First-principles data

Formula  Case  Method  Length of the new Si-Si bond in the product (shorter of two) [Å]  Length of the new Si-Si bond in the product (longer of two) [Å]
Cl/Si(001)-(2×1), Cl-covered everywhere but the reaction site  reaction Si2H6(g) → SiH3* + SiH3* (dissociative adsorption) at the two atoms of one dimer (bare Si and bare Si), 2.36 nm² supercell  r2SCAN+rVV10  2.36  2.36